DFT results

PBEsol on HSE06 bands + SOC predicts that cubic dicalcium germanide has an isotropic average of the electron mobility at room temperature of 127.1 cm² V⁻¹ s⁻¹, a mean mobility of electrons parallel to the strained plane at room temperature of 127.1 cm² V⁻¹ s⁻¹ and a μ_e,⊥(300 K) along the strain-plane normal of 127.1 cm² V⁻¹ s⁻¹. r2SCAN predicts that ordered Sn0.25Si0.125Ge0.625 in Cm, no. 8 has an E_f of 0.09 eV atom⁻¹.